1. carbon dioxide-III, biaxial ε∥ = +2.25%, (010) plane: r2SCAN+D3(BJ) lowest zone-center optical phonon frequency (negative if imaginary) 50.61 cm^-1
2. trigonal intermetallic NiAuCu3In (P3m1): PET-OMat-S (machine-learned potential) lowest zone-center optical phonon frequency (negative if imaginary) 68.28 cm^-1
3. trigonal RbCdBiBr6 (rubidium cadmium bismuth bromide) (P312): DFT (PBEsol) lowest zone-center optical phonon frequency (negative if imaginary) 20.97 cm^-1, average electronic part of the relative permittivity 3.614, directionally averaged long-wavelength refractive index 1.901, double refraction (ne − no) -0.213
4. monoclinic AgRbK2Cl4 (silver rubidium potassium chloride) (P2/m): DFT (PBEsol) lowest zone-center optical phonon frequency (negative if imaginary) -44.33 cm^-1, average electronic part of the relative permittivity 2.744, strong-absorption onset (α = 10 μm⁻¹) 5.011 eV, R at 589 nm 7.897 %, RI at 589 nm 1.782, 589 nm extinction coefficient 0.000